First-principles data

Q: What does HSE06+SOC give for n-type carriers in orthorhombic YBO3 (Cmcm, orthorhombic)?
A: The Seebeck coefficient at 600 K and a carrier concentration of 1e+18 cm⁻³ is -725 μV K⁻¹, the Seebeck coefficient at 600 K and a carrier concentration of 1e+19 cm⁻³ is -526 μV K⁻¹, the Seebeck coefficient at 600 K and a carrier concentration of 1e+20 cm⁻³ is -329 μV K⁻¹ and the Seebeck coefficient at 600 K and a carrier concentration of 1e+21 cm⁻³ is -143 μV K⁻¹.